First-principles data

Formula, Space group, Functional, Mean atomic volume [Å³/atom]
SbNTeO7, "C2, no. 5", r2SCAN+D4, 14.2
AlPdMgLi, "F-43m, no. 216", r²SCAN, 15.2
AuLi3Te2, "Ibam, no. 72", HSE, 24.5
Dion–Jacobson layered perovskite Ta3Ba2CsO10, -, HSE, 15.7